- additional Br atom in a-Ti$_{37}$Al$_{27}$C$_{36}$, in one cell, at the highest saddle of the easiest endless path, with nearby atoms Ti 2.43, Al 2.45, Al 2.52, Ti 2.77 Å away, without zero-point energy: r2SCAN (remark: not checked against measurements; the chain of hops may not join up in DFT; for H in metallic glasses such barriers are mostly above the measured ones; a learned potential made the glass) E$_a$ for permeation from Br$_2$(g) per atom 3.22 eV
- additional H atom in a-Ta$_{75}$Si$_{25}$, in one cell, at the highest saddle of the easiest endless path, with nearby atoms Ta 1.84, Ta 1.86, Ta 1.86 Å away, without zero-point energy: PBEsol on rescaled r²SCAN geometries (remark: the same calculation in r2SCAN missed its lab check on diffusion barriers; for H in metallic glasses such barriers are mostly above the measured ones; a learned potential made the glass) E$_a$ for permeation from H$_2$(g) per atom 0.01 eV, E$_a$ for diffusion 0.65 eV
- additional Ar atom in a-Ti$_{37}$Al$_{27}$C$_{36}$, in one cell, at the highest saddle of the easiest endless path, with nearby atoms Ti 2.30, C 2.48, Al 2.56, Ti 2.63 Å away, without zero-point energy: RPBE on rescaled r²SCAN geometries (remark: not checked against measurements; a saddle's energy may be too low, if the glass itself settled; an unconverged hop may be higher; for H in metallic glasses such barriers are mostly above the measured ones; a learned potential made the glass) activation energy of permeability per atom relative to Ar gas 6.76 eV
- additional N atom in a-Ti$_{35}$Al$_{15}$N$_{50}$, in one cell, at the highest saddle of the easiest endless path, with nearby atoms Al 1.87, Ti 1.87, Ti 2.30, Ti 2.36 Å away, without zero-point energy: PBEsol on rescaled r²SCAN geometries (remark: not checked against measurements; an unconverged hop may be higher; exchange with the host's own atoms wasn't searched, and may be easier; for H in metallic glasses such barriers are mostly above the measured ones; a learned potential made the glass) E$_a$ for permeation from N$_2$(g) per atom 1.79 eV, E$_a$ for diffusion 3.56 eV
- additional N atom in a-Mo$_2$C, mean over cells, without zero-point energy: r2SCAN (remark: not checked against measurements; a saddle's energy may be too low, if the glass itself settled; a cell of the glass isn't fully settled; the settled glass's own saddles weren't calculated, which makes the barrier unsure; for H in metallic glasses such barriers are mostly above the measured ones; a learned potential made the glass) E$_a$ for permeation from N$_2$(g) per atom 1.23 eV